| crystal | space group | system | functional | average DOS within approximately ±0.4 eV of the Fermi level [states/eV per atom] |
|---|---|---|---|---|
| Nb2Mn3Pt | No. 194 | Pd_{Pt}, on 1 of 6 sublattice sites | DFT-HSE06 | 0.567 |